With PBEsol, we obtain for In4SiGeS2Te4 (Amm2) (remark: doubtful: a label or description may not fit the structure that was computed) a ΔE_mix vs. I4mm In2GeSTe2 and I4mm In2SiSTe2 of -0.275 meV per atom.